CrO3 (space group Ama2), -1.2% biaxial strain in the (001) plane
functional: r2SCAN+rVV10
remark: doubtful: the k-points may have missed a band edge, or a crossing of bands
average electron effective mass: 5.82 m_e

KScHf2O6 (space group P4/mmm, No. 123)
functional: DFT (PBE)
remark: doubtful
average electron effective mass: 0.95 m_e

Si2O3H2 (space group R-3, No. 148)
functional: rev-vdW-DF2
average electron effective mass: 1.25 m_e

BiIn3O6 (space group R3, No. 146)
functional: DFT-LDA
average electron effective mass: 0.77 m_e

MgZnIn4O8 (space group F-43m, No. 216)
functional: DFT (PBE)
average electron effective mass: 0.21 m_e

TaVO5 (space group P21/m), +6.75% shear strain between [100] and [010]
functional: DFT (PBEsol)
remark: doubtful
average electron effective mass: 3.78 m_e

SrCd2PAs (space group P4mm)
functional: r2SCAN meta-GGA
average electron effective mass: 0.25 m_e

SrCaZr2O6 (space group Pmm2)
functional: DFT (PBEsol)
average electron effective mass: 0.63 m_e

LiGe3P3 (space group Pmc2_1, No. 26)
functional: DFT (PBE)
average electron effective mass: 0.35 m_e

H2TeO4 (space group P212121)
functional: DFT-LDA
average electron effective mass: 0.58 m_e

Ga2AlBAs4 (space group Pmm2, No. 25)
functional: DFT-LDA
remark: doubtful
average electron effective mass: 0.18 m_e

Al2PSb (space group R3m, No. 160), pressure: 2 GPa
functional: DFT (PBEsol)
average electron effective mass: 0.33 m_e

matlockite-type YOCl, biaxial ε_∥ = -1.5%, (001) plane
functional: rev-vdW-DF2
average electron effective mass: 0.55 m_e

Al2TeSe (space group R3m, No. 160)
functional: DFT-LDA
average electron effective mass: 0.33 m_e

YGa5N6 (space group P-3m1, No. 164)
functional: revTPSS
average electron effective mass: 0.27 m_e

LaLuY2O6 (space group Pm, No. 6), -1% strain applied along the [010] axis
functional: DFT (PBEsol)
remark: doubtful
average electron effective mass: 1.12 m_e